Simulation summary

ordered Ba0.5Sr0.5Bi3 (P4/mmm, tetragonal) / PBEsol / lowest optical phonon frequency at Γ (imaginary shown as negative) 30.86 1/cm
Ge1 O4 Zr1 (P4/nbm, tetragonal) / PBEsol / lowest optical phonon frequency at Γ (imaginary shown as negative) 140.9 1/cm
Nb1 P1 (P-6m2, hexagonal), using the MoP cell parameters / PET-OMAD-S (machine-learned potential) / lowest optical phonon frequency at Γ (imaginary shown as negative) 429.4 1/cm
CdZn2S2Te (Imm2), on the lattice of MgZn2S2Te / PBE / lowest optical phonon frequency at Γ (imaginary shown as negative) 42.83 1/cm
As2 Co2 Ni1 Pd1 (P-62m, hexagonal) / PET-OMat-S (machine-learned potential) / lowest optical phonon frequency at Γ (imaginary shown as negative) -25.92 1/cm
ordered Ga0.5Al0.5P (P3m1, trigonal), using the GaAlAs2 cell parameters / PBEsol / lowest optical phonon frequency at Γ (imaginary shown as negative) 72.84 1/cm
ordered HgS0.5Se0.5 (R3m, rhombohedral) / LDA / lowest optical phonon frequency at Γ (imaginary shown as negative) 13.45 1/cm
sellaite (MgF2), under biaxial strain of -0.8% in the (001) plane / PBE / lowest optical phonon frequency at Γ (imaginary shown as negative) 80.82 1/cm / mean electronic dielectric constant ε∞ 1.974; vs measured: unstrained MgF2 (rutile, P42/mnm): electronic permittivity = 1.9